Calculated properties

r2SCAN+rVV10 predicts that the reaction Mo(CO)6 → Mo(CO)5* + CO on F-terminated amorphous HfO2 (6.7 F nm⁻²) (lateral cell area: 1.19 nm²) (remark: this method missed its lab check on barriers; includes a rearrangement of the surface; one patch of a glass that a learned potential made; the slab has a lower form) has an activation barrier from the adsorbed state of 1.39 eV.